Computed values

formula, system, theory, remark, result
Ir(100) surface reaction Ir(cyclo[CH2CHCHCHCHCH])(MeCp)* → Ir(MeCp)* + cyclo[CH2CHCHCHCHCH]*, -, rev-vdW-DF2, "this method puts whole depositions too far uphill; a bond is so stretched that an adsorbate may be little more than its pieces; an adsorbate's ring lies on the surface, and has nearly left its metal", reaction energy at infinite separation of the adsorbed species -0.87 eV
cluster of 5 Zn atoms on Cu(111), "lowest-energy structure found, unreacted with the surface", RPBE, "the same calculation in r2SCAN+rVV10 missed its lab check; a larger cell may hold a lower, longer shape", binding energy per atom relative to isolated adatoms (positive = bound) 0.02 eV; energy cost of splitting off one atom as an isolated adatom 0.16 eV; formation energy per atom with respect to bulk metal -0.01 eV; binding energy per atom relative to free atoms (positive = bound) 0.75 eV; energy cost of dividing into two surface-bound clusters with 3 and 2 atoms 0.14 eV